Computed values

| Crystal | Space group | Case | Method | V/N [Å^3/atom] |
|---|---|---|---|---|
| rhombohedral Y3AlO6 | R3, rhombohedral | +1.6% biaxial strain in the (0001) plane | CHGNet 0.3.0 (machine-learned potential) | 13.1 |